Calculated properties

formula; space group; system; functional; remark; formation energy [eV]
Bi₃Te₂Se; P3m1, No. 156; neutral Bi monovacancy (V_Bi) (site 2 of 6), 36-atom supercell, referenced to the pure elements; PBE+D3(BJ); -; 1.90
HfWN; P31m, No. 157; neutral Hf antisite on the W site (Hf_W), 27-atom supercell, referenced to the pure elements; rSCAN; doubtful: it includes the strain energy of another functional's geometry; -1.66
normal spinel magnesium indate; -; neutral O monovacancy (V_O), 28-atom supercell, referenced to the pure elements; r2SCAN+D4; -; 4.92
ZrGeTe₄; Cmc2₁, No. 36; neutral Zr monovacancy (V_Zr), 36-atom supercell, referenced to the pure elements; r2SCAN; -; 5.36
Cd3ZnS3Se; Ima2; neutral O interstitial, 32-atom cell, from the pure elements; r2SCAN; doubtful: it includes the strain energy of another functional's geometry; 0.11
ordered Hf₀.₅Ti₀.₅Si₂; Amm2, No. 38; neutral Si monovacancy (V_Si) (site 1 of 4), 30-atom supercell, referenced to the pure elements; PET-OMAD-S (machine-learned potential); -; 1.02
AgO; P42/mmc; neutral C interstitial, 32-atom cell, O-rich; r2SCAN; doubtful: it includes the strain energy of another functional's geometry; -0.42
orthorhombic magnesium silicon nitride; Pna2₁, No. 33; neutral Mg monovacancy (V_Mg), 32-atom supercell, referenced to the pure elements; PET-OMat-S (machine-learned potential); -; 5.93